Simulation summary

We ran HISS on a Si vacancy with added 2 H near the interface of SiO2 on the polar faces of 4H-SiC (3.2 Å inside 4H-SiC from interface 1, SiO2/4H-SiC on the (0001) Si face) (remark: one site in one model; a broken-symmetry spin state; the same calculation in HSE06 missed its lab check) and found that its position of the 0/-1 charge transition level relative to the valence-band maximum of 4H-SiC is 1.79 eV.